Compound	Space group	Case	Functional	Remark	max. PE over trajectory frames (perfect lattice taken as zero) [eV]
Si3N4	-	lattice N atom given an initial recoil energy, β-Si3N4, 182-atom supercell, T = 0 K, single 20.6 eV recoil event, site not on a 3-fold axis, coordinated by 3 Si, initial velocity ≈3° from [10-10] and 74° from the vector to a bonded atom, N lying 4.2 Å along and 0.2 Å off the recoil line	PBEsol on r2SCAN geometries	not checked against measurements	16.19
SiC	F-43m	recoiling C atom, bonded to 4 Si, 184-atom cell at 0 K, kicked along [0.17 -1 0.01], 48° from pointing at a bonded neighbour, on a line that passes 0.7 Å from the C atom 4.3 Å ahead, one trajectory after a recoil of 20.6 eV	RPBE on r2SCAN geometries	not checked against measurements	17.16